Calculated properties

crystal	symmetry	case	functional	result
K2Ni2O3F2	C2/m, No. 12	-	PBE+U	largest spin moment on one atom 2.030 μB
tetragonal AGS	-	under biaxial strain of +3% in the (001) plane, other dimensions fixed	GGA-PBE	lowest optical phonon at the zone centre (negative if imaginary) 38.21 cm⁻¹
PbMn2GeO6	P4mm, No. 99	-	rev-vdW-DF2	density 6.821 g/cm³; mean distance to the nearest neighbour 1.930 Å; lattice constant a 3.722 Å; lattice constant c 8.534 Å; mean distance from the Mn site to its first shell of neighbours 1.738 Å
PtPdSi2	Pmn21, No. 31	-	GGA-PBEsol	lattice constant a 3.542 Å; lattice constant b 5.550 Å; lattice constant c 5.982 Å; density 10.10 g/cm³; mean distance to the nearest neighbour 2.423 Å; shortest distance from Pt to its first shell of neighbours 2.432 Å